## Ag2MgBa3 (110) (space group No. 123), 11.4 Å film
HISS results
remark: doubtful: it includes the strain energy of another functional's geometry
surface energy: 0.4 J/m²

## ordered Ba0.8Sr0.2Au (110) (space group No. 123), 8.3 Å film
r2SCAN results
surface energy: 0.5 J/m²

## BiIn3Ag2 (110) (space group No. 42), 4.9 Å film
PBEsol results
surface energy: 0.6 J/m²

## ordered Mg0.5Zn0.5O (100) (space group No. 129), 4.5 Å film
HSE06 results
surface energy: 2.1 J/m²

## Bi3Sn2Au4 (100) (space group No. 12), 11.8 Å film
PBEsol results
surface energy: 0.4 J/m²

## Sn2Al3CoZr3 (10-10) (space group No. 189), 18.1 Å film
r²SCAN+rVV10 results
remark: doubtful: it includes the strain energy of another functional's geometry
surface energy: 1.3 J/m²

## GaNiPdMn (100) (space group No. 119), 5.7 Å film
HSE06 results
remark: doubtful: it includes the strain energy of another functional's geometry
surface energy: 1.5 J/m²

## GaTi4C2S (11-20) (space group No. 187), 4.7 Å film
LDA results
remark: doubtful: it includes the strain energy of another functional's geometry
surface energy: 2.7 J/m²

## AuPd2Zr (100) (space group No. 139), 8.1 Å film
SCAN+rVV10 results
remark: doubtful: it includes the strain energy of another functional's geometry
surface energy: 2.2 J/m²

## La3Al2Sn2 (space group Immm), (010) surface, 6.8 Å film
PBEsol results
surface energy: 1.2 J/m²

## FeSeS (001) (space group No. 198), 13.8 Å film
PBEsol results
surface energy: 1.2 J/m²

## AgTaS2 (10-10) (space group No. 194), 14.2 Å film
HSE06 results
remark: doubtful: it includes the strain energy of another functional's geometry
surface energy: 1.1 J/m²

## VHfO4 (010) (space group No. 13), 15.3 Å film
HSE06 results
surface energy: 0.9 J/m²

## Zr2N2O (100) (space group No. 12), 15.6 Å film
r2SCAN results
surface energy: 1.7 J/m²

## ZnMn2Zr3 (101) (space group No. 123), 12.1 Å film
PET-OMat-S (machine-learned potential) results
surface energy: 1.7 J/m²

## Mg6ZnIn2 (space group P-62m), (10-10) surface, 14.0 Å film
r²SCAN+rVV10 results
surface energy: 0.8 J/m²